Calculated properties

Formula, Symmetry, Case, Functional, Result
CoNa₃O₃, P-1, temperature: 300 K, r2SCAN+U, "a-axis lattice thermal conductivity 2.8 W/mK; κL,b 3.2 W/mK; c-axis phonon thermal conductivity kph 3.0 W/mK"
ZnNdSbO, P4/nmm, -, r2SCAN, specific heat at constant volume at 298 K 0.263 kJ/(kg K)